- Ge1 Se6 Si1 Zn2 (R3), uniaxially strained by +1.5% along [0001]: r2SCAN+D3(BJ) energy relative to the unstrained cell 0.526 meV/atom, uniaxial stress, positive in tension 0.498 GPa
- Ru1 Sn2 (I4/mcm), biaxially strained by +1% in the (110) plane: PET-OMAD-S (machine-learned potential) energy relative to the unstrained cell 2.506 meV/atom, mean in-plane stress, positive in tension 2.092 GPa
- 2H-tungsten disulfide (P6$_3$/mmc), biaxially strained by +1.5% in the (0001) plane: DFT (LDA) energy relative to the unstrained cell 7.379 meV/atom, mean in-plane stress, positive in tension 4.487 GPa
- As1 Cl5 Fr2 (I4mm), biaxially strained by -0.75% in the (001) plane: DFT-r2SCAN energy relative to the unstrained cell 0.176 meV/atom, mean in-plane stress, positive in tension -0.102 GPa
- tetragonal zirconia, under uniaxial strain of +3% in the [100] direction, other dimensions fixed: rigid-ion Morse (force field) (remark: doubtful) energy relative to the unstrained cell 14.49 meV/atom, uniaxial stress, positive in tension 13.51 GPa
- Be2SeTe (I-42d), +2.25% biaxial strain in the (100) plane, other dimensions held: MACE-MPA-0+D3(BJ) (machine-learned potential) energy relative to the unstrained cell 10.36 meV/atom, mean in-plane stress, positive in tension 3.606 GPa
- As2 Au1 In3 Te2 (P$\bar{4}$m2), [110]–[001] shear strain: +4.5%: DFT-r2SCAN energy relative to the unstrained cell 5.343 meV/atom, shear stress 1.234 GPa
- B5 N4 P1 (I$\bar{4}$), uniaxially strained by +0.8% along [001]: DFT-r2SCAN energy relative to the unstrained cell 0.747 meV/atom, uniaxial stress, positive in tension 4.709 GPa